Calculated properties

bare Ag(111) substrate, ordered monolayer of the thiol C6H5F9S (R-SH → RS* + ½ H2, R = 1H,1H,2H,2H-perfluorohexyl), Γ = 2.32 molecules nm⁻², 1/cell / rev-vdW-DF2 (remark: this kind of calculation missed its lab check; without the metal adatoms that real thiolates bind; such tilts were far too large) / tilt of the tails from the surface normal 64 degrees